According to TASK, Zr3S2Se2Te2 [P3m1] (on the lattice of Mo3S2Se2Te2) has an electronic density of states near the Fermi level (within about 0.2 eV) of 0.506 states/eV per atom.
According to TM, CrCoF6 [R-3] has an electronic density of states near the Fermi level (within about 0.2 eV) of 0.654 states/eV per atom, an electron spin polarization in an energy window around E$_F$ of -100 % and a largest local magnetic moment (spin contribution) of 2.968 Bohr magnetons.
According to optB88-vdW, MgIr$_2$Sn$_2$ [Pmmn] has an electronic density of states near the Fermi level (within about 0.2 eV) of 0.447 states/eV per atom.
At the SOGGA level, CrPt$_2$ [Immm] (on the lattice of NbPt2) shows an electronic density of states near the Fermi level (within about 0.2 eV) of 1.343 states/eV per atom, a mean Fermi speed of 3.077 10⁵ m/s, an electron spin polarization in an energy window around E$_F$ of 47.84 % and a largest local magnetic moment (spin contribution) of 2.043 Bohr magnetons.
At the r2SCAN meta-GGA level, CuBi$_2$O$_6$ [C2] shows an electronic density of states near the Fermi level (within about 0.2 eV) of 0.123 states/eV per atom, an electron spin polarization in an energy window around E$_F$ of -61.41 % and a largest local magnetic moment (spin contribution) of 0.650 Bohr magnetons.
According to DFT (PBEsol), VCrB2 [Amm2] (on the lattice of TiVB2) has an electronic density of states near the Fermi level (within about 0.2 eV) of 0.621 states/eV per atom and a mean Fermi speed of 3.099 10⁵ m/s.
At the HSE06 hybrid DFT level, La$_2$PtAu [Pmc2$_1$] shows an electronic density of states near the Fermi level (within about 0.2 eV) of 0.650 states/eV per atom.
At the DFT (PBEsol) level, FeSn$_8$ [P$\bar{6}$2m] shows an electronic density of states near the Fermi level (within about 0.2 eV) of 0.647 states/eV per atom.
At the BEEF-vdW level, Co$_3$Cu$_3$Sn$_2$ [Pm] shows an electronic density of states near the Fermi level (within about 0.2 eV) of 0.671 states/eV per atom, an electron spin polarization in an energy window around E$_F$ of -9.70 % and a largest local magnetic moment (spin contribution) of 0.598 Bohr magnetons.
At the rVV10 level, ordered PbNb$_{0.5}$Ta$_{0.5}$O$_3$ [P4/mmm] (at 8 GPa) shows an electronic density of states near the Fermi level (within about 0.2 eV) of 0.416 states/eV per atom.
According to TPSS, ZrIrGa$_5$ [P4/mmm] (+2% biaxial strain in the (001) plane) has an electronic density of states near the Fermi level (within about 0.2 eV) of 0.422 states/eV per atom.
At the OFR2 level, IrCo [I4$_1$/amd] shows an electronic density of states near the Fermi level (within about 0.2 eV) of 1.181 states/eV per atom, a mean Fermi speed of 3.814 10⁵ m/s, an electron spin polarization in an energy window around E$_F$ of -14.00 % and a largest local magnetic moment (spin contribution) of 1.005 Bohr magnetons.
At the r2SCAN meta-GGA level, Ni$_4$RhAl$_5$ [P4/mmm] shows an electronic density of states near the Fermi level (within about 0.2 eV) of 0.371 states/eV per atom.
At the DFT (PBEsol) level, Y$_3$RuSn$_3$Ge$_2$ [P$\bar{6}$2m] shows an electronic density of states near the Fermi level (within about 0.2 eV) of 0.539 states/eV per atom.
According to sX-LDA, LaLi$_3$Al$_2$ [P6/mmm] (-0.5% uniaxial strain along [11-20]) (remark: doubtful: the cells may differ in a second way, such as a distortion that only some of them made, so their differences needn't come from the stated change) has an electronic density of states near the Fermi level (within about 0.2 eV) of 0.728 states/eV per atom.
According to DFT (PBEsol), Co$_2$AlSn$_2$ [P$\bar{3}$m1] (+1% biaxial strain in the (10-10) plane) has an electronic density of states near the Fermi level (within about 0.2 eV) of 0.353 states/eV per atom, an E(ε) − E(0) of 2.391 meV atom⁻¹ and a mean biaxial stress (tension positive) of 2.440 GPa.
According to r²SCAN+rVV10, UNi2In [Fm-3m] (+2.4% biaxial strain in the (001) plane) has an electronic density of states near the Fermi level (within about 0.2 eV) of 1.415 states/eV per atom, a mean Fermi speed of 1.867 10⁵ m/s, an E(ε) − E(0) of 14.77 meV atom⁻¹ and a mean biaxial stress (tension positive) of 5.919 GPa.
According to AM05, α-titanium [P6$_3$/mmc] has an electronic density of states near the Fermi level (within about 0.2 eV) of 1.115 states/eV per atom and a mean Fermi speed of 2.733 10⁵ m/s.
At the WC level, cubic tungsten carbide shows an electronic density of states near the Fermi level (within about 0.2 eV) of 0.549 states/eV per atom and a mean Fermi speed of 7.162 10⁵ m/s.
According to TM, Zr$_4$RuSi$_4$ [C2/m] (+2.4% shear strain between [010] and [001]) has an electronic density of states near the Fermi level (within about 0.2 eV) of 0.469 states/eV per atom.
According to DFT-LDA, Mn4GaAl [Cmmm] has an electronic density of states near the Fermi level (within about 0.2 eV) of 0.990 states/eV per atom.
At the r2SCAN meta-GGA level, Ti$_3$Ni$_4$ [I4/mmm] shows an electronic density of states near the Fermi level (within about 0.2 eV) of 0.990 states/eV per atom, a Voigt–Reuss–Hill shear modulus of 44.57 GPa, a VRH-averaged elastic modulus E of 122.4 GPa, an elastic stiffness constant C$_{11}$ of 177.6 GPa, an elastic stiffness constant C$_{12}$ of 160.2 GPa and an elastic stiffness constant C$_{13}$ of 127.9 GPa.
According to vdW-DF-cx, Ca3PdGa3Ge2 [P-62m] (+1% biaxial strain in the (0001) plane) has an electronic density of states near the Fermi level (within about 0.2 eV) of 0.317 states/eV per atom.
According to DFT (PBEsol), W2MoCo3 [Pmm2] (at 6 GPa) has an electronic density of states near the Fermi level (within about 0.2 eV) of 1.104 states/eV per atom.
At the HISS level, Ru$_6$PtNi$_2$ [P$\bar{3}$m1] (at 1.5 GPa) shows an electronic density of states near the Fermi level (within about 0.2 eV) of 0.786 states/eV per atom.
According to DFT (PBEsol), Ta3Si5Ge [C2] has an electronic density of states near the Fermi level (within about 0.2 eV) of 0.370 states/eV per atom, a Voigt–Reuss–Hill shear modulus of 146.1 GPa, a VRH-averaged elastic modulus E of 349.5 GPa, a Voigt-Reuss-Hill Poisson ratio ν$_{VRH}$ of 0.196, a polycrystalline longitudinal elastic wave velocity v$_l$ of 6.350 km s⁻¹ and an aggregate shear-wave velocity V$_S$ of 3.903 km s⁻¹.
According to SOGGA11, Nb$_5$Te$_4$ [I4/m] (+1% biaxial strain in the (001) plane, other dimensions held) has an electronic density of states near the Fermi level (within about 0.2 eV) of 0.629 states/eV per atom.
At the r2SCAN meta-GGA level, Ti$_2$HfMoC$_4$ [C2/m] shows an electronic density of states near the Fermi level (within about 0.2 eV) of 0.320 states/eV per atom.
According to MS1, Al2Cu [P-3m1] has an electronic density of states near the Fermi level (within about 0.2 eV) of 0.294 states/eV per atom.
At the r²SCAN+rVV10 level, Co$_2$NiCuAl$_4$ [Amm2] shows an electronic density of states near the Fermi level (within about 0.2 eV) of 0.455 states/eV per atom.
At the PBEsol+D3 level, BaAgIn$_6$ [P4/mmm] shows an electronic density of states near the Fermi level (within about 0.2 eV) of 0.291 states/eV per atom.
At the DFT (PBEsol) level, WInO4 [Cmmm] shows an electronic density of states near the Fermi level (within about 0.2 eV) of 0.216 states/eV per atom.